DFT results

## CuPt-type GaAs<sub>0.5</sub>Sb<sub>0.5</sub>, neutral vacancy on the Sb sublattice, 52-atom supercell
r²SCAN results
mean outward shift of the defect site's first shell of neighbours: -0.333 Å
largest shift of a host atom: 0.632 Å

## rhombohedral CsGeBr3 (space group R3m), neutral Br vacancy, 35-atom cell
GGA-PBEsol results
mean outward shift of the defect site's first shell of neighbours: 0.015 Å
largest shift of a host atom: 0.245 Å

## ZrSiS (space group Cmme, orthorhombic), neutral vacancy on the Zr sublattice, 24-atom supercell at +1.6% (110) epitaxial strain
GGA-PBEsol results
mean outward shift of the defect site's first shell of neighbours: 0.004 Å
largest shift of a host atom: 0.122 Å

## BaSrMgWO<sub>6</sub> (space group F-43m, cubic), neutral Sr-on-W antisite, 40-atom supercell
GGA-PBE results
mean outward shift of the defect site's first shell of neighbours: 0.264 Å
largest shift of a host atom: 0.730 Å

## NbGe<sub>3</sub> (space group Pm-3n, cubic), neutral vacancy on the Nb sublattice, 32-atom supercell
r²SCAN results
mean outward shift of the defect site's first shell of neighbours: 0.008 Å
largest shift of a host atom: 0.078 Å

## W2Cr2CN (space group P4mm), neutral C-on-N antisite, 24-atom cell
GGA-PBE results
mean outward shift of the defect site's first shell of neighbours: -0.027 Å
largest shift of a host atom: 0.051 Å

## Zr<sub>2</sub>CN (space group P4/mmm, tetragonal), neutral vacancy on the Zr sublattice (next to 5 C and 1 N), 48-atom supercell
GGA-PBE results
mean outward shift of the defect site's first shell of neighbours: 0.086 Å
largest shift of a host atom: 0.160 Å

## Hf<sub>3</sub>TaNb<sub>2</sub>N<sub>6</sub> (space group P3m1, trigonal), neutral vacancy on the Hf sublattice (site 3 of 3), 48-atom supercell
DFT-LDA results
mean outward shift of the defect site's first shell of neighbours: 0.056 Å
largest shift of a host atom: 0.062 Å

## Fe<sub>2</sub>Pt<sub>3</sub>PdNi<sub>2</sub> (space group Cmmm, orthorhombic), neutral Fe-on-Pd antisite, 32-atom supercell
GGA-PBE results
mean outward shift of the defect site's first shell of neighbours: -0.047 Å
largest shift of a host atom: 0.064 Å

## LiInO<sub>2</sub> (space group P4/nmm, tetragonal), neutral vacancy on the In sublattice, biaxial ε<sub>∥</sub> = +1.5%, (001) plane in the ordered lattice's basis, cell size 32 atoms
PBE+D3(BJ) results
mean outward shift of the defect site's first shell of neighbours: 0.275 Å
largest shift of a host atom: 0.288 Å

## ordered ZnSe<sub>0.5</sub>Te<sub>0.5</sub> (space group P-4m2, tetragonal), neutral Se-on-Te antisite, 32-atom supercell
GGA-PBEsol results
mean outward shift of the defect site's first shell of neighbours: -0.130 Å
largest shift of a host atom: 0.131 Å

## Si clathrate VIII, neutral monovacancy (site 3 of 4), 46-atom supercell
GGA-PBE results
mean outward shift of the defect site's first shell of neighbours: -0.071 Å
largest shift of a host atom: 0.198 Å

## LaOs<sub>4</sub>As<sub>12</sub> (space group Im-3, cubic), neutral Os-on-As antisite, 34-atom supercell
GGA-PBEsol results
mean outward shift of the defect site's first shell of neighbours: -0.101 Å
largest shift of a host atom: 0.155 Å

## willemite-II Si<sub>3</sub>N<sub>4</sub>, neutral vacancy on the Si sublattice, 28-atom supercell
GGA-PBEsol results
mean outward shift of the defect site's first shell of neighbours: 0.122 Å
largest shift of a host atom: 0.159 Å

## TiMo<sub>2</sub>Si<sub>6</sub> (space group C222, orthorhombic), neutral vacancy on the Ti sublattice, 36-atom supercell
GGA-PBE results
mean outward shift of the defect site's first shell of neighbours: -0.053 Å
largest shift of a host atom: 0.117 Å

## ordered Hf<sub>0.75</sub>Zr<sub>0.25</sub>O<sub>2</sub> (space group P-4m2, tetragonal), neutral vacancy on the Zr sublattice, 48-atom supercell
GGA-PBE results
mean outward shift of the defect site's first shell of neighbours: 0.107 Å
largest shift of a host atom: 0.173 Å